- Si2N2O (space group Cmc21), P on Si's site, net spin 1 μB at charge 0 and 0 μB at charge -1: DD-r²SCAN (remark: one charge is never the lowest (negative U); it has rearranged away from the named sites; such values missed their lab check) vertical PL energy, conduction band electron captured by the defect at q = 0 0.44 eV, vertical photoionization energy for electron emission from charge state -1 5.87 eV, vertical PL energy, valence band hole captured by the defect at q = -1 2.17 eV, E_opt (vertical), hole photoionization to the valence band from charge 0 7.61 eV
- SiO2(101) (α-cristobalite, 4.9 single silanols/nm²), band of the antisymmetric Si-N stretch of N bonded to two C and Si (mixed with the symmetric N-C stretch of CH3 bonded to N; one mode per cell) at the reacting site after the step O-SiMe3* + SiH(NMe2)3 → O-SiH(NMe2)2* + SiMe3(NMe2) (earlier: SiMe3(NMe2) binds at O-H and loses NMe2 as HNMe2), 1.6 nm² cell: r²SCAN+rVV10 (remark: the product may have lower forms) mean bond distance of the stretching bonds 1.718 Å, Cartesian force constant of the bonded pair projected onto the bond axis 21.4 eV/Å²